DFT results

P-4m2 AlGaAs2(112) [zincblende (110)] on P-4m2 InGaAs2(112) [zincblende (110)], fit 2; HSE06 (remark: not checked against measurements); valence offset (film less substrate) -0.40 eV; conduction offset (film less substrate) 0.77 eV